Relaxed structures from a DFT study of the aqueous cleavage of the Si-N bond of Si(NHSiH3)2(NH2)-NHSiH3 (a cluster model of silicon nitride) by acid hydrolysis with H3O⁺; 3 further explicit waters

They can include metastable forms and fragments. Learned potentials proposed many of the starting structures.

An intermediate (23 H, 4 N, 4 O and 4 Si atoms, charge +1, singlet), relaxed in B3LYP-D4 in a continuum of water:
35
pbc="F F F"
N -0.074 0.783 -1.613
Si 0.345 -0.237 0.016
N 0.661 -1.433 1.635
Si 0.7 -3.209 1.272
N 1.971 -0.472 -0.531
Si 3.46 -0.777 0.297
N 0.027 1.137 1.058
Si 0.824 2.69 1.004
O -2.693 -1.133 -2.283
O -2.819 1.719 0.927
O -0.879 -1.305 -0.284
O -2.964 1.532 -1.766
H 0.552 1.576 -1.782
H 0.004 0.187 -2.444
H -0.146 -1.273 2.251
H 1.62 -3.825 2.255
H 1.201 -3.42 -0.096
H -0.669 -3.724 1.456
H 2.122 -0.291 -1.524
H 3.488 -0.044 1.588
H 3.648 -2.217 0.628
H 4.578 -0.337 -0.569
H -3.046 1.655 -0.785
H 0.735 3.234 -0.371
H 0.132 3.598 1.95
H 2.26 2.62 1.38
H -1.858 1.5 0.977
H -0.122 0.872 2.035
H -2.338 -1.257 -3.177
H 1.461 -1.136 2.207
H -3.265 0.99 1.384
H -1.486 -1.227 -1.063
H -1.035 1.161 -1.633
H -2.908 -0.171 -2.221
H -3.486 2.235 -2.179
